Computed values

formula & symmetry & method & remark & result \\
\hline
calcite-type CrBO$_{3}$ & - & r2SCAN+rVV10 & - & largest atomic moment 2.44 μB; magnetisation 0.00 T; lead of parallel spins over the best other order -4 meV per magnetic atom \\
rhombohedral Cs$_{3}$Zr$_{2}$Cl$_{9}$ & R$\bar{3}$ & r2SCAN+rVV10 & the magnetic order is undecided & largest atomic moment 0.46 μB; magnetisation 0.03 T \\
orthorhombic CuCd$_{2}$O$_{3}$ & Immm & DFT (r2SCAN) & - & largest atomic moment 0.50 μB; magnetisation 0.00 T; size of the spin polarisation at Fermi level 0.0 %; lead of parallel spins over the best other order -87.5 meV per magnetic atom \\
monoclinic Cs$_{2}$NiO$_{2}$(O$_{2}$) & C2/m & r2SCAN+U & - & largest atomic moment 0.81 μB; magnetisation 0.00 T; lead of parallel spins over the best other order -1 meV per magnetic atom \\
triclinic AgSb$_{2}$F$_{12}$ & P$\bar{1}$ & r2SCAN+rVV10 & the magnetic order is undecided & largest atomic moment 0.62 μB; magnetisation 0.00 T; lead of parallel spins over the best other order 0.0 meV per magnetic atom \\
orthorhombic Cu$_{3}$Ru$_{7}$O$_{20}$ & Cmmm & DFT (r2SCAN) & - & largest atomic moment 0.91 μB; magnetisation 0.01 T; size of the spin polarisation at Fermi level 16 % \\
tetragonal Sr$_{2}$Ca$_{5}$Ir$_{3}$N$_{8}$ & P4mm & DFT (r2SCAN) & - & largest atomic moment 0.26 μB; magnetisation 0.05 T; size of the spin polarisation at Fermi level 35 %; lead of parallel spins over the best other order -34 meV per magnetic atom \\
rhombohedral Ag$_{3}$CoCl$_{8}$ & R$\bar{3}$ & r2SCAN+U & - & largest atomic moment 2.69 μB; magnetisation 0.23 T; lead of parallel spins over the best other order 12 meV per magnetic atom \\